First-principles data

Within r²SCAN, Ir-193 Moessbauer spectrometry of Rh₆Ir₂Pt [No. 12] is found to have a QS(Ir) of -0.11 mm/s, a main component Vzz of the EFG tensor at Ir of -0.69 ×10²¹ V/m² and an EFG asymmetry parameter η at the Ir site of 0.64.

SrAu(SeO3)2 [C2/c] was studied in r²SCAN, where its main component Vzz of the EFG tensor at Au equals 21.9 ×10²¹ V/m² and its EFG asymmetry parameter η at the Au site equals 0.39.

Rb₂Pm₂US₆ [No. 12] was studied in r2SCAN+rVV10 (remark: 4f levels left out), where its E_form (SOC) equals -2.036 eV atom⁻¹.

Within r2SCAN+SOC, LaMgCo2Ge2 [P4mm] is found to have a La orbital moment for magnetization along the c axis of 0.002 μ_B and a La orbital moment for magnetization along the a axis of -0.005 μ_B.

Within r2SCAN+rVV10, Cs₃CePu₂Se₆ [No. 12] is found to have a Pu 5f orbital occupancy per atom of 5.3, an occupied Pu 5f band center relative to the valence band maximum of -1.10 eV, a Se 4p orbital occupancy per atom of 4.7 and an occupied Se 4p band center relative to the valence band maximum of -2.70 eV.

Within r2SCAN+U, Ti(SO3)2 [P21/c] (at 300 K) is found to have a lattice thermal conductivity κL of 2.1 W m-1 K-1, a lattice contribution to thermal conductivity in the isotopically pure limit of 2.1 W m-1 K-1, a phonon thermal conductivity κph in grains of size 100 nm of 1.9 W m-1 K-1, a lattice contribution to the thermal diffusivity of 0.97 mm²/s and a heat-capacity-weighted anharmonic linewidth-to-frequency ratio in percent of 3.8.

Y₄IrSeS₂ [No. 10] was studied in r²SCAN, where its main component Vzz of the EFG tensor at Ir equals -12.7 ×10²¹ V/m², its EFG asymmetry parameter η at the Ir site equals 0.06, its Ir NQCC (absolute value) equals 250 MHz and its Ir NQR frequency ν_NQR (highest line) equals 125 MHz.

Cu₂ZnSnSe₃S [No. 8] was studied in r²SCAN, where its root mean square displacement (RMSD) of Sn along the crystallographic a axis at 298 K equals 0.097 angstrom, its square root of the b-axis mean-square displacement of Sn at 298 K equals 0.096 angstrom, its root mean square atomic displacement (Sn, ∥ c, 298 K) equals 0.096 angstrom, its root mean square displacement (RMSD) of Se along the crystallographic a axis at 298 K equals 0.103 angstrom, its square root of the b-axis mean-square displacement of Se at 298 K equals 0.099 angstrom and its root mean square atomic displacement (Se, ∥ c, 298 K) equals 0.098 angstrom.

Within r²SCAN, Y₅AlSi₂ [No. 140] is found to have a plasma energy of 1.59 eV, an rms band velocity at the Fermi level of 2.23 ×10⁵ m/s, a product of electrical resistivity ρ and carrier mean free path λ of 47.8 ×10⁻¹⁶ Ω m², an ωp,min of 1.27 eV, a maximum Drude plasma frequency of 1.72 eV and a resistivity scaling figure of merit ρλ for the best axis of 41.8 ×10⁻¹⁶ Ω m².

CoAu₂InO₆ [No. 15] was studied in r2SCAN+U, where its main component Vzz of the EFG tensor at Au equals 9.74 ×10²¹ V/m² and its EFG asymmetry parameter η at the Au site equals 0.52.

Ta(W) in rubidium tungstate [No. 12] (growth conditions giving the lowest defect formation energy) was studied in r2SCAN with HSE06 band edges (remark: further charges may be stable), where its formation energy in the 0 charge state with the Fermi level at the valence band maximum equals 1.44 eV and its formation energy in the -1 charge state with the Fermi level at the valence band maximum equals 3.94 eV.

La₃In₅O₁₂ [No. 230] (temp. 300 K) was studied in r²SCAN, where its lattice thermal conductivity κL equals 4.6 W m-1 K-1, its lattice contribution to thermal conductivity in the isotopically pure limit equals 4.6 W m-1 K-1, its phonon thermal conductivity κph in grains of size 100 nm equals 2.6 W m-1 K-1, its lattice contribution to the thermal diffusivity equals 2.0 mm²/s, its volumetric heat capacity at constant volume equals 2.28 MJ/(m³ K) and its heat-capacity-weighted anharmonic linewidth-to-frequency ratio in percent equals 2.5.

Within GW (G0W0@r2SCAN), CuGa3P2Se2 [P-4m2] is found to have a calculated min. direct gap of 1.62 eV, a calculated electronic band gap Eg with SOC included of 1.60 eV and a calculated minimum vertical band gap in the presence of SOC of 1.60 eV.

Ba₄Mg₃In₂ [No. 12] was studied in r²SCAN, where its main component Vzz of the EFG tensor at In equals 11.3 ×10²¹ V/m², its EFG asymmetry parameter η at the In site equals 0.42, its In NQCC (absolute value) equals 211 MHz and its In NQR frequency ν_NQR (highest line) equals 34.7 MHz.

Within r2SCAN+U, Ba2CoSbO6 [C2/m] is found to have a Ba 5p orbital occupancy per atom of 5.9, an occupied Ba 5p band center relative to the valence band maximum of -10.71 eV, a Co 3d orbital occupancy per atom of 7.0, an occupied Co 3d band center relative to the valence band maximum of -3.35 eV, a Sb 5s orbital occupancy per atom of 0.7 and an occupied Sb 5s band center relative to the valence band maximum of -7.93 eV.

CsIrZnH₆ [No. 149] was studied in r²SCAN, where its Ir NQCC (absolute value) equals 52.6 MHz and its Ir NQR frequency ν_NQR (highest line) equals 26.3 MHz.